compound  symmetry  system  method  remark  result
substitutional potassium on an tantalum site in a-Ta₅₀C₂₅N₂₅  -  unweighted average over sites  PBEsol on r²SCAN geometries  not checked against measurements; a learned potential made the glass; some hops end in hardly any well; only 1 site gave a value; sites were chosen for an easy hop of the host's atom  energy barrier for hopping into an adjacent Ta vacancy 0.21 eV
beta-Ga₂O₃  C2/m, no. 12  Li atom occupying a Ga lattice site next to interstitial H, charge 0, spin 1/2, on the Ga site with 4 O at a mean 1.84 Å, about C1 symmetry, nucleus: O with 3 Ga at 1.85 to 2.00 Å, 2.5 Å from the atom with the most spin  r²SCAN on HSE06 geometries  in a test radical the isotropic part was over 25% off the all-electron value  Fermi contact hyperfine coupling a_iso of ¹⁷O -40.5 MHz; ¹⁷O dipolar hyperfine coupling T (A∥ = a_iso + 2T) -29.0 MHz